| compound | space group | system | method | E_form [eV/atom] |
|---|---|---|---|---|
| Cu3BeFe8O16 | C2 | - | r²SCAN+U | -1.49 |
| Co2MnWO6 | R3 | - | r²SCAN+U | -1.80 |
| PdTa2O7 | Cmmm | - | r²SCAN+rVV10 | -2.10 |
| Ta3Mn3C | I41md | - | r²SCAN | -0.32 |
| BaCo2GeO6 | C2/c | - | r²SCAN+U | -1.92 |
| Mg2WO5 | P-1 | no spin | r²SCAN+U | -2.67 |
| Ni4AlGeO8 | R3m | - | r²SCAN+U | -1.70 |
| Zr5C4Sb | P63/mmc | - | r²SCAN | -0.97 |
| Bi2Cu2O5 | Ibam | - | r²SCAN+rVV10 | -1.03 |
| La2TiAu4O2 | I4/mmm | - | r²SCAN | -1.71 |
| Zn3O2Te | P1 | - | r²SCAN+rVV10 | -1.23 |
| Rb4CuPdS4 | C2/m | - | r²SCAN+rVV10 | -0.98 |